Simulation summary

1. AlGa5N6 in Cm, No. 8: DFT-PBE distance from aluminum to the closest atom in its first coordination shell 1.905 angstrom, longest Al–X distance (X = first-shell neighbor) 1.920 angstrom
2. HoN in Fm-3m, No. 225: PET-OMat-S (machine-learned potential) longitudinal acoustic velocity (polycrystalline average) 5.672 km s⁻¹, shear sound speed (polycrystalline) 3.516 km s⁻¹, Debye temperature from elastic constants 473.4 K
3. AlInPSb in P3m1, No. 156: optB86b-vdW DOS near EF (about ±0.2 eV) 0.085 states/eV per atom
4. Hg2SeTe in P3m1, No. 156: DFT-PBE lowest ω_opt(Γ) (< 0 if imaginary) 18.15 cm-1
5. GeS4Sb2 in I-4m2, No. 119, at the lattice parameters of GeSb2Se4: DFT-PBE calculated bandgap 0.0 eV
6. Ba2O6RuTi in P4/mmm, No. 123, (100) in-plane biaxial strain of +0.5%: DFT-PBE (remark: doubtful) maximum site-projected spin moment 0.474 Bohr magnetons
7. HfGeO4 in P-421m: DFT-PBEsol electron band mass 0.38 m0
8. Na3LiFe4O8 in P1: DFT-PBE net magnetization 0.0 μB/atom
9. BaF4Hg in R-3m, No. 166: PET-MAD-S 1.6 (machine-learned potential) ΔEf -2.9 eV/atom
10. GeO2Sn, sheet: HSE06@PBE electron affinity 3.7 eV
11. MoS8W3 in R3m, No. 160: PBE+D3(BJ) mean atomic volume 17 Å³/atom
12. CoMn in P4/mmm, No. 123, at the lattice parameters of MnPd: DFT-PBE DOS near EF (about ±0.4 eV) 1.526 states/eV per atom, spin polarisation of the electronic states near the Fermi level -57.24 %, maximum site-projected spin moment 3.454 Bohr magnetons